Simulation summary

r²SCAN+U predicts that MgMnV4O12 (C2, no. 5) has an E_hull of 81 meV atom⁻¹ and a density of 3.25 g cm⁻³.
r²SCAN+rVV10 gives Na3UTe4 (P2/c, no. 13) an E_form of -1.03 eV atom⁻¹.
r2SCAN predicts that RhNb4S8 (P63/mmc, no. 194) has an E_form of -1.22 eV atom⁻¹.
r2SCAN gives La2AgIn (P4/mmm, no. 123) a saturation magnetisation μ_0M_s of 0.045 T and an electron spin polarisation at ε_F of -2 %.
r²SCAN+rVV10 predicts that C15H8Co2MoO8 (P-1, no. 2) has an E_form of -0.36 eV atom⁻¹.
r2SCAN gives V2MoAl (P4/mmm, no. 123) a nearest-neighbour bond length d(V–Al) of 2.66 angstrom and a nearest-neighbour bond length d(V–Mo) of 2.66 angstrom.
r²SCAN + spin-orbit coupling gives LiLuSe2 (R-3m, no. 166) a r2SCAN gap with SOC of 1.96 eV.
HSE06 gives MnCr2IrO8 (Cmmm, no. 65) a calculated spin-resolved band gap (one channel) of 3.03 eV.
r2SCAN gives Er2(CO3)3 (I213, no. 199) an electron effective mass m* of 4.60 m0.
r2SCAN gives Ti3Fe4Zn (P4/mmm, no. 123) a mean Bader basin volume V_Bader of Ti of 10.3 Å^3, a mean Bader basin volume V_Bader of Fe of 15.9 Å^3 and a mean Bader basin volume V_Bader of Zn of 13.3 Å^3.
r²SCAN + spin-orbit coupling predicts that C4H18Ca2Cl4O8 (P21/c, no. 14) has a valence-band spin splitting Δ_v of 0.00 meV, a VB spin-splitting coefficient α of 0.00 eV Å, a magnitude of the conduction-band spin splitting of 0.00 meV and a linear spin-splitting coefficient of the conduction band of 0.00 eV Å.
r2SCAN gives La2NiRu (P21/m) a Drude plasma energy ħΩ_p of 2.35 eV, a Fermi velocity v_F (rms) of 3.63 ×10⁵ m/s, a ρ·λ of 34.6 ×10⁻¹⁶ Ω m², a lowest plasma frequency ω_p of 1.70 eV, a maximum plasma energy ħω_p of 3.05 eV and a best-axis ρλ of 22.0 ×10⁻¹⁶ Ω m².
r2SCAN gives BaY2Zn6 (P6/mmm, no. 191) a calculated bandgap energy of 0.00 eV.
r2SCAN predicts that NiZr6N3 (P21/m, no. 11) has a nickel 3d density of states at the Fermi energy per eV per nickel atom of 0.62, a zirconium 4d density of states at the Fermi energy per eV per zirconium atom of 0.59 and a nitrogen 2p density of states at the Fermi energy per eV per nitrogen atom of 0.067.
r2SCAN gives Y3Ag5Zn6 (Immm, no. 71) an average net Bader charge per Y atom of 1.71 e, an average net Bader charge per Ag atom of -0.83 e and an average net Bader charge per Zn atom of -0.16 e.
r2SCAN predicts that Ta4BAs (P4/mcc, no. 124) has a nearest-neighbour bond length d(Ta–B) of 2.43 angstrom and a closest As–As contact distance of 2.58 angstrom.
r2SCAN predicts that Ba4CuRe2O12 (C2/m, no. 12) has a saturation magnetisation μ_0M_s of 0.044 T.
r2SCAN predicts that MgRh2Pt (Imma) has a density of states at the Fermi level with spin-orbit coupling of 0.75 per eV per atom and an atomization energy per atom with SOC of 4.73 eV atom⁻¹.
r²SCAN+U+rVV10 gives PbV(OH)2F3 (P-1, no. 2) a mean Bader basin volume V_Bader of Pb of 21.2 Å^3, a mean Bader basin volume V_Bader of V of 7.8 Å^3, a mean Bader basin volume V_Bader of O of 14.2 Å^3, a mean Bader basin volume V_Bader of H of 1.5 Å^3 and a mean Bader basin volume V_Bader of F of 14.0 Å^3.
r2SCAN gives LiBa4Mo2N7 (P2/c, no. 13) a mean Bader basin volume V_Bader of Li of 3.4 Å^3, a mean Bader basin volume V_Bader of Ba of 25.4 Å^3, a mean Bader basin volume V_Bader of Mo of 12.0 Å^3 and a mean Bader basin volume V_Bader of N of 18.3 Å^3.
r2SCAN predicts that LaCeHgO2 (I4mm, no. 107) has an absolute local spin moment on Ce including SOC of 0.85 μ_B and a net spin magnetisation including spin-orbit coupling of 1.20 μB per formula unit.
r2SCAN gives indium monoxide (I4/mmm, no. 139) a m_h* (ab plane) of 4.9 m0 and a m_h* along c of 0.12 m0.
r²SCAN+rVV10 predicts that Ba3SbAs (P21/c) has a volume of 40.8 A^3/atom.
r2SCAN gives niobium dioxide (C2/m, no. 12) a Drude plasma energy ħΩ_p of 0.47 eV, a Fermi velocity v_F (rms) of 1.02 ×10⁵ m/s, a ρ·λ of 241 ×10⁻¹⁶ Ω m², a lowest plasma frequency ω_p of 0.32 eV, a maximum plasma energy ħω_p of 0.56 eV and a best-axis ρλ of 182 ×10⁻¹⁶ Ω m².
r²SCAN+rVV10 gives Fr2EuInI6 (Fm-3m, no. 225) an E_form of -1.40 eV atom⁻¹.
r2SCAN predicts that TiMnRuRh (F-43m, no. 216) has a 4d orbital population per Rh atom (occupied states) of 8.3 and a Rh 4d-band center vs. E_F (occupied states) of -3.08 eV.
HSE06 predicts that Ca2CrN2 (C2/m, no. 12) has a calculated bandgap energy of 0.39 eV.
r2SCAN gives ZnSiAsP (Cc) a splitting of the top two valence bands of 0.09 eV.
r²SCAN+rVV10 gives ReNClF5 (P21/m, no. 11) an E_form of -1.73 eV atom⁻¹.
r2SCAN predicts that Au7Ga5 (P-1, no. 2) has a Drude plasma energy ħΩ_p of 5.48 eV, a Fermi velocity v_F (rms) of 8.69 ×10⁵ m/s, a ρ·λ of 15.3 ×10⁻¹⁶ Ω m², a lowest plasma frequency ω_p of 5.11 eV, a maximum plasma energy ħω_p of 5.79 eV and a best-axis ρλ of 14.2 ×10⁻¹⁶ Ω m².
r2SCAN gives Mg4AuIn3 (P4/mmm, no. 123) a ρ × λ (worst axis) of 10.8 ×10⁻¹⁶ Ω m².
r2SCAN predicts that Y6Ir2O (P21/c, no. 14) has a Drude plasma energy ħΩ_p of 1.58 eV, a Fermi velocity v_F (rms) of 1.79 ×10⁵ m/s, a ρ·λ of 38.2 ×10⁻¹⁶ Ω m², a lowest plasma frequency ω_p of 1.50 eV, a maximum plasma energy ħω_p of 1.65 eV and a best-axis ρλ of 34.8 ×10⁻¹⁶ Ω m².